DFT results

crystal & case & functional & remark & result \\
\hline
CH$_2$C(O)CHC(CH)O* on O-precovered Ru(0001), 3.9 O nm⁻² & cell cross-section 1.02 nm^2 & r2SCAN+rVV10//rev-vdW-DF2 & the same calculation in rev-vdW-DF2 missed its lab check on clean surfaces & ΔE$_f$ (vs. CH$_4$(g), H$_2$O(g), H$_2$(g)) 6.00 eV; change in adsorption energy relative to the clean surface (positive = weaker binding) 0.85 eV \\
gas-phase reaction InMe2Et → InMeEt + Me & - & a collision-limit estimate on PBE0-D3(BJ) & not checked against measurements & upper bound on log10(k∞/s⁻¹) at 200 °C -10.4; upper bound on log10(k∞/s⁻¹) at 300 °C -5.4; upper bound on log10(k∞/s⁻¹) at 400 °C -2.0 \\
a-InGaZnO$_4$ (cooling rate 3 K/ps) & Zn atom (bonded to 4 O at 1.87 to 2.04 Å), defect-free quenched configuration #3 & r2SCAN meta-GGA & such values missed their lab check; a learned potential made the glass & ⁶⁷Zn NMR quadrupolar coupling parameter C_Q -26.3 MHz; η$_Q$ 0.36 \\
methylated silica glass (SiCOH) with three Si atoms per methyl group (simulation cell Si$_{30}$C$_{10}$O$_{55}$H$_{30}$) & one He atom, most stable site in a single supercell, center 2.74 Å from the nearest unperturbed host atom, shortest guest–host distance d(He–H) = 2.76 Å & rev-vdW-DF2 on r2SCAN+rVV10 geometries & not checked against measurements; the glass is a bond-switching model & solution energy E$_{sol}$ (gas-phase reference, negative = bound) -0.05 eV \\
4H-silicon carbide & substitutional phosphorus on the silicon site neighboring a silicon vacancy (PSi–VSi), 4H polytype, charge 0, spin 3/2, on the hexagonal site of Si and the quasi-cubic site of Si, about Cs symmetry, nucleus: Si with 4 C at 1.83 to 1.91 Å, 1.83 Å from the atom with the most spin & HSE06 hybrid DFT & - & integrated spin magnetization in the atom's Voronoi volume 0.010 electrons; s-projected spin magnetization within the atom's PAW sphere -0.003 electrons; local p-channel spin population (PAW-sphere projection) -0.007 electrons; d-orbital spin population in the atom's PAW sphere 0.011 electrons \\
cubic YSn$_3$ & Fuchs–Sondheimer p = 0, no grain-boundary scattering, averaged over orientations & r2SCAN + a Boltzmann size-effect model & not checked against measurements; its bulk resistivity comes from a calculation that missed its lab check; the phonons aren't converged & ρ(295 K) of a square wire, w = h = 5 nm 45.4 μΩ cm; ρ(295 K) of a square wire, w = h = 10 nm 36.3 μΩ cm; ρ(295 K) of a square wire, w = h = 20 nm 32.0 μΩ cm; ρ(295 K) of a square wire, w = h = 50 nm 29.6 μΩ cm \\
N diffusion toward the bulk at the Mo(110) surface & initial state: most stable subsurface site down to 2.15 Å, final state: most stable site 2.15–4.3 Å deep, moving atom: the most weakly adsorbed of 6 N per cell (10.7 nm⁻²), others remain adsorbed & BEEF-vdW on rescaled rev-vdW-DF2 geometries & not checked against measurements & E$_a$ (overall, without ZPE) 1.74 eV \\
reaction Al(CH3CH(CH2)CH3)3(g) + Ti(C6H6)2(g) → TiAl(s) + 21/8 CH3C(CH2)CH3(g) + 9/2 CH3CCH(g) & - & optB88-vdW//rev-vdW-DF2 & this method missed its lab check, putting depositions too far uphill & reaction energy from total electronic energies 9.11 eV; reaction Gibbs energy at 200 °C with all gaseous species at partial pressures of 1 bar 4.16 eV; reaction Gibbs energy at 300 °C with all gaseous species at partial pressures of 1 bar 3.22 eV; reaction Gibbs energy at 400 °C with all gaseous species at partial pressures of 1 bar 2.29 eV \\